Calculated properties

HISS + one-dimensional multiphonon theory with HSE06 coupling predicts that tin at the silicon position in beta-Si3N4 (total magnetic moment 1 μB for q = -1 and 0 μB for q = -2) (remark: one charge is never the lowest (negative U); it has rearranged away from the named sites; one vibration describes it poorly; depends on where the coupling is taken; such values missed their lab check badly, and real capture can be far faster) has a direct nonradiative multiphonon electron capture cross section at room temperature, initial charge state -1 of 1.3e-17 cm².

HISS + one-dimensional multiphonon theory with HSE06 coupling predicts that Se on O's site in α-quartz SiO2 (P3221) (net spin 1 μB at charge +1 and 0 μB at charge 0) (remark: such values missed their lab check badly, and real capture can be far faster) has a hole capture cross section by direct multiphonon emission at room temperature for the defect in charge state 0 of 3.3e-21 cm².

r2SCAN + one-dimensional multiphonon theory with HSE06 coupling gives ruthenium at the aluminum position in α-Al2O3 (No. 167) (total magnetic moment 3 μB for q = +2 and 2 μB for q = +1) (remark: depends on where the coupling is taken; such values missed their lab check badly, and real capture can be far faster) a hole capture cross section by direct multiphonon emission at room temperature for the defect in charge state +1 of 1.1e-19 cm².

HISS + one-dimensional multiphonon theory with HSE06 coupling gives the complex formed by tin at the indium position and an oxygen vacancy defect in InGaZnO4 (No. 10) (ordered cation sublattice, sites In(6 O, d̄ = 2.19 Å) and O(3 In + 1 Zn, d̄ = 2.12 Å), M = 1 μB at q = +2 and 0 μB at q = +1) (remark: one charge is never the lowest (negative U); the pair isn't bound at some charges; near or past the s-wave limit, so it only shows fast capture; such values missed their lab check badly, and real capture can be far faster) a direct nonradiative multiphonon electron capture cross section at room temperature, initial charge state +2 of 1.3e-12 cm².

DD-r2SCAN + one-dimensional multiphonon theory with HSE06 coupling predicts that mercury at the silicon position in 4H-SiC (at a hexagonal (h) Si lattice site, total spin moment 2 μB in the 0 charge state and 1 μB in the -1 charge state) (remark: from an extrapolated curve; other routes probably dominate; such values missed their lab check badly, and real capture can be far faster) has a hole capture cross section by direct multiphonon emission at room temperature for the defect in charge state -1 of 1.2e-18 cm².

DD-r2SCAN + one-dimensional multiphonon theory with HSE06 coupling predicts that phosphorus at the oxygen position in baddeleyite-type HfO2 (O site surrounded by 3 Hf atoms averaging 2.08 Å away, m_tot(q = +5) = 0 μB, m_tot(q = +4) = 1 μB, q = +4 not in its ground-state configuration) (remark: it has rearranged away from the named sites; one charge is never the lowest (negative U); other routes probably dominate; such values missed their lab check badly, and real capture can be far faster) has a direct nonradiative multiphonon electron capture cross section at room temperature, initial charge state +5 of 2.4e-21 cm².

HSE06 + one-dimensional multiphonon theory predicts that the complex formed by manganese at the gallium position and a gallium vacancy defect in GaN (total magnetic moment 2 μB for q = -1 and 3 μB for q = -2) (remark: the spin is unsure; may be a broken-symmetry spin state; the carrier changes its orbital on the way; from an extrapolated curve; other routes probably dominate; such values missed their lab check badly, and real capture can be far faster) has a direct nonradiative multiphonon electron capture cross section at room temperature, initial charge state -1 of 1.6e-21 cm², a direct nonradiative multiphonon electron capture cross section at T = 150 K, initial charge state -1 of 1.9e-22 cm², a direct nonradiative multiphonon electron capture cross section at T = 450 K, initial charge state -1 of 6.8e-21 cm², an electron capture coefficient Cn at room temperature by direct multiphonon capture, initial charge state -1 of 4.2e-14 cm³/s and an Ea of the electron capture cross section around 300 K, defect initially in charge state -1 of 0.09 eV.

HSE06 + one-dimensional multiphonon theory gives the complex formed by substitutional tin and a silicon interstitial in Si (total magnetic moment 0 μB for q = +2 and 1 μB for q = +1) (remark: one charge is never the lowest (negative U); such values missed their lab check badly, and real capture can be far faster) a hole capture cross section by direct multiphonon emission at room temperature for the defect in charge state +1 of 3.5e-19 cm², a hole capture cross section by direct multiphonon emission at 150 K for the defect in charge state +1 of 9.6e-21 cm², a hole capture cross section by direct multiphonon emission at 450 K for the defect in charge state +1 of 2e-18 cm², a Cp (300 K, direct multiphonon capture, defect charge q = +1 before capture) of 5.5e-12 cm³/s and an activation energy of the hole capture cross section near 300 K for charge state +1 of 0.12 eV.

DD-r2SCAN + one-dimensional multiphonon theory with HSE06 coupling predicts that Ag on Ga's site in beta-Ga2O3 (C2/m) (on the Ga site with 6 O neighbours at a mean 2.00 Å, net spin 2 μB at charge 0 and 1 μB at charge -1) (remark: from an extrapolated curve; depends on where the coupling is taken; such values missed their lab check badly, and real capture can be far faster) has a direct nonradiative multiphonon electron capture cross section at room temperature, initial charge state 0 of 2e-21 cm².

r2SCAN + one-dimensional multiphonon theory with HSE06 coupling gives interstitial Zn in zinc-blende SiGe (F-43m) (an ordered alloy, net spin 0 μB at charge +2 and 1 μB at charge +1) (remark: one charge would lose its carrier to a band; other routes probably dominate; such values missed their lab check badly, and real capture can be far faster) a hole capture cross section by direct multiphonon emission at room temperature for the defect in charge state +1 of 1.1e-21 cm².

DD-r2SCAN + one-dimensional multiphonon theory with HSE06 coupling predicts that chromium at the gallium position in GaAs (total magnetic moment 2 μB for q = +1 and 3 μB for q = 0) (remark: may be a broken-symmetry spin state; such values missed their lab check badly, and real capture can be far faster) has a hole capture cross section by direct multiphonon emission at room temperature for the defect in charge state 0 of 2.6e-14 cm².

r2SCAN + one-dimensional multiphonon theory with HSE06 coupling gives a silicon vacancy defect in zircon-type HfSiO4 (overall spin moment 1 μB when the defect charge is -1, 2 μB when it is -2, metastable arrangement when it is -2) (remark: one charge is never the lowest (negative U); a lower electronic state was found; the repulsion is overstated; such values missed their lab check badly, and real capture can be far faster) a direct nonradiative multiphonon electron capture cross section at room temperature, initial charge state -1 of 3.9e-19 cm².

HISS + one-dimensional multiphonon theory with HSE06 coupling predicts that Ti on Ge's site in rutile GeO2 (P42/mnm) (net spin 0 μB at charge 0 and 1 μB at charge -1) (remark: such values missed their lab check badly, and real capture can be far faster) has a direct nonradiative multiphonon electron capture cross section at room temperature, initial charge state 0 of 1.6e-16 cm².

HISS + one-dimensional multiphonon theory with HSE06 coupling predicts that carbon at an interstitial site in AlN (total magnetic moment 1 μB for q = +1 and 2 μB for q = 0) (remark: the spin is unsure; other routes probably dominate; such values missed their lab check badly, and real capture can be far faster) has a direct nonradiative multiphonon electron capture cross section at room temperature, initial charge state +1 of 7.1e-24 cm².

HISS + one-dimensional multiphonon theory with HSE06 coupling gives phosphorus at the oxygen position in MgO (total magnetic moment 1 μB for q = +4 and 0 μB for q = +3) (remark: it has rearranged away from the named sites; one charge is never the lowest (negative U); an unsure charge correction; the repulsion is overstated; such values missed their lab check badly, and real capture can be far faster) a hole capture cross section by direct multiphonon emission at room temperature for the defect in charge state +3 of 7.8e-24 cm².

HSE06 + one-dimensional multiphonon theory gives platinum at the hafnium position in HfZrO4 (No. 7) (total magnetic moment 0 μB for q = 0 and 1 μB for q = -1) (remark: from an extrapolated curve; such values missed their lab check badly, and real capture can be far faster) a direct nonradiative multiphonon electron capture cross section at room temperature, initial charge state 0 of 6.7e-17 cm², a direct nonradiative multiphonon electron capture cross section at T = 150 K, initial charge state 0 of 4e-17 cm², a direct nonradiative multiphonon electron capture cross section at T = 450 K, initial charge state 0 of 1.2e-16 cm², an electron capture coefficient Cn at room temperature by direct multiphonon capture, initial charge state 0 of 5.9e-10 cm³/s and an Ea of the electron capture cross section around 300 K, defect initially in charge state 0 of 0.03 eV.

HISS + one-dimensional multiphonon theory with HSE06 coupling gives hydrogen at an interstitial site in diamond (C) (total magnetic moment 0 μB for q = +1 and 1 μB for q = 0) (remark: from an extrapolated curve; other routes probably dominate; such values missed their lab check badly, and real capture can be far faster) a direct nonradiative multiphonon electron capture cross section at room temperature, initial charge state +1 of 8.6e-22 cm².